DFT results

We ran r2SCAN+D4+SOC on ordered InSb0.5P0.5 (space group Cm) (remark: doubtful: it includes the strain energy of another functional's geometry) and found that its mixing energy relative to InSb and InP in the P63mc structure is 53.70 meV per atom.